Calculated properties

PBEsol on HSE06 geometries gives the H-vacancy pair (H(i)–V(O)) in monoclinic ZrO2 (space group P21/c) (charge -2, spin 1/2, on the O site with 4 Zr at a mean 2.21 Å, about C1 symmetry, nucleus: O with 3 Zr at 2.05 to 2.15 Å, 5.19 Å from the atom with the most spin) a ¹⁷O hyperfine coupling (A_xx + A_yy + A_zz)/3 of -5.20 MHz, an anisotropic ¹⁷O hyperfine coupling constant b (A∥ = a + 2b) of -0.84 MHz, an electric quadrupole interaction constant eQV_zz/h of O-17 of -0.83 MHz and an integrated spin magnetization in the atom's Voronoi volume of 0.009 electrons.
r2SCAN on HSE06 geometries predicts that a substitutional Si impurity at the Hf site (SiHf) in baddeleyite-type HfO2 (charge -1, spin 1/2, about C1 symmetry, nucleus: O with 1 Si at 1.70 Å and 2 Hf at 2.13 Å, 1.7 Å from the atom with the most spin) (remark: in a test radical the isotropic part was over 25% off the all-electron value) has a ¹⁷O hyperfine coupling (A_xx + A_yy + A_zz)/3 of -32.5 MHz and an anisotropic ¹⁷O hyperfine coupling constant b (A∥ = a + 2b) of -7.66 MHz.